DFT results

| Compound | Symmetry | Case | Theory | Median mean free path of heat-carrying phonons [nm] | Median group velocity of heat-carrying phonons [km/s] | κ-weighted median phonon relaxation time [ps] |
|---|---|---|---|---|---|---|
| Sr2Mn2O5 | Pbam, #55 | at 600 K | r²SCAN+U | 8.6 | 3.3 | 2.4 |
| GdV(PO4)2 | C2, #5 | at 600 K | r²SCAN+U | 6.8 | 2.9 | 2.1 |
| BaCuScS3 | Cmcm, #63 | at 300 K | r²SCAN | 17 | 2.6 | 8.7 |
| ZnGaON | Pca21 | at 600 K | r²SCAN | 120 | 3.2 | 30 |